When the band of the Si-Cl stretch of Cl bonded to Si (one mode per cell) at the reacting site before the step HfCl3* → HfCl2* + Cl* (earlier: HfCl4 dissociates at its bond to Cl) on bare Si(100), with buckled dimers (p(2×2)) (1.2 nm² cell) is calculated with rev-vdW-DF2, the mean bond length ⟨r⟩ of the stretching bonds is 2.095 Å.
We ran rev-vdW-DF2 on the band of the O-H stretch of hydrogen-bonded OH bonded to Si (the higher in wavenumber of 2 such; one mode per cell) at the reacting site after the step O-HfCl3* + HCOOH → O-HfCl2(O2CH)* + HCl (earlier: HfCl4 binds at O-H and loses Cl as HCl) on low-cristobalite SiO₂(101) (single-silanol coverage: 4.9 nm⁻²) (supercell cross-section 1.6 nm²) (remark: the product may have lower forms) and found that its mean bond length ⟨r⟩ of the stretching bonds is 0.978 Å.
We ran r2SCAN+rVV10 on the band of the symmetric C-H stretch of CH2 bonded to C and Ga (one mode per cell) at the reacting site after the step O-H* + GaEt3 → O-GaEt2* + C2H6 on hydroxylated monoclinic HfO₂(1̄11) slab carrying 2.3 bridging and 2.3 terminal OH groups per square nanometer (supercell cross-section 1.3 nm²) (remark: the product may have lower forms) and found that its mean bond length ⟨r⟩ of the stretching bonds is 1.097 Å and its Cartesian force constant of the bonded pair projected onto the bond axis is 29.0 eV/Å².